DFT results

[optPBE-vdW] Ni4Rh (I4/m): formation energy = 0.0 eV per atom